{"formula": "β-Si3N4", "case": "point defect N_Si, N↑ − N↓ equivalent to 1 μB at q = +2 and 0 μB at q = +1", "xc": "HSE06", "remark": "a lower electronic state was found; one vibration describes it poorly; such barriers missed their lab check, and real ones can be far lower", "classical activation energy for hole capture at charge +1, from the CC diagram [eV]": 0.55}
{"formula": "diamond cubic Si", "case": "C_Si–H_i, N↑ − N↓ equivalent to 0 μB at q = +1 and 1 μB at q = 0", "xc": "DD-r2SCAN", "remark": "such barriers missed their lab check, and real ones can be far lower", "classical activation energy for hole capture at charge 0, from the CC diagram [eV]": 0.00, "nonradiative hole capture barrier in the Marcus approximation, charge state 0 before capture [eV]": 0.01}